First-principles data

r2SCAN+rVV10 predicts that AcLuS3 (Cmcm, no. 63) has a harmonic average of the effective mass of holes over crystal directions of 0.526 m0.
DFT-PBEsol gives Cs3RbPb4Br12 (Pm) a harmonic average of the effective mass of holes over crystal directions of 1.413 m0, an isotropic shear modulus μ (Hill approximation) of 7.20 GPa, an isotropic Young's modulus in the Voigt–Reuss–Hill (VRH) scheme of 18.66 GPa, a Γ-point frequency of the computational cell's topmost phonon branch of 146.5 1/cm, a mixing enthalpy with respect to Pnma CsPbBr3 and Pnma RbPbBr3 of 0.053 meV per atom and a Poisson's ratio (Voigt–Reuss–Hill average) of 0.297.
TM gives GaO2SeY (P4mm, no. 99) (remark: doubtful: the cell isn't fully relaxed) a harmonic average of the effective mass of holes over crystal directions of 0.631 m0.
TASK predicts that Cu2GaBS4 (I-4) has a harmonic average of the effective mass of holes over crystal directions of 1.151 m0.
rVV10 gives Br2Sr2Te (R-3m, no. 166) a harmonic average of the effective mass of holes over crystal directions of 0.669 m0, an isotropic shear modulus μ (Hill approximation) of 10.42 GPa, an isotropic Young's modulus in the Voigt–Reuss–Hill (VRH) scheme of 26.77 GPa, an elastic constant C11 of 45.36 GPa and an elastic constant C12 of 13.98 GPa.
DFT-PBEsol predicts that Al4PAs3 (P-4m2) has a harmonic average of the effective mass of holes over crystal directions of 0.280 m0, an isotropic shear modulus μ (Hill approximation) of 40.91 GPa, an isotropic Young's modulus in the Voigt–Reuss–Hill (VRH) scheme of 104.0 GPa, an elastic constant C11 of 138.8 GPa and an elastic constant C12 of 31.75 GPa.
r2SCAN+rVV10 predicts that AlInS2 (Cm, no. 8) has a harmonic average of the effective mass of holes over crystal directions of 0.322 m0, an isotropic shear modulus μ (Hill approximation) of 18.34 GPa, an isotropic Young's modulus in the Voigt–Reuss–Hill (VRH) scheme of 45.15 GPa, a Poisson's ratio (Voigt–Reuss–Hill average) of 0.231 and a polycrystalline longitudinal sound velocity of 3.825 km/s.
DFT-r2SCAN gives trirutile O6Ta2Zn a harmonic average of the effective mass of holes over crystal directions of 1.887 m0.
DFT-PBEsol predicts that Ga5AlP4Sb2 (Pmm2) has a harmonic average of the effective mass of holes over crystal directions of 0.237 m0, an isotropic shear modulus μ (Hill approximation) of 42.65 GPa, an isotropic Young's modulus in the Voigt–Reuss–Hill (VRH) scheme of 106.7 GPa, a Poisson's ratio (Voigt–Reuss–Hill average) of 0.251 and a theoretical Vickers hardness (Hv, empirical model) of 6.440 GPa.
AK13 gives Cd2S2TeZn (I-4m2, no. 119) (remark: doubtful) a harmonic average of the effective mass of holes over crystal directions of 0.707 m0.
DFT (LDA) predicts that O5SeTi3 (P31m, no. 157) has a harmonic average of the effective mass of holes over crystal directions of 1.449 m0.
WC predicts that Ca3PbGa4O10 (P1) has a harmonic average of the effective mass of holes over crystal directions of 1.436 m0.
DFT-r2SCAN predicts that Li2V2Se5S (P1) (remark: doubtful) has a harmonic average of the effective mass of holes over crystal directions of 1.418 m0.
DFT-PBEsol gives Al3AsNP (Imm2, no. 44) (remark: doubtful) a harmonic average of the effective mass of holes over crystal directions of 0.315 m0.
AM05 gives CsLi2Mg2O4Rb (Cm, no. 8) (remark: doubtful) a harmonic average of the effective mass of holes over crystal directions of 2.669 m0.
r2SCAN+rVV10 gives Mg2S4SeZn3 (Imm2, no. 44) a harmonic average of the effective mass of holes over crystal directions of 0.596 m0.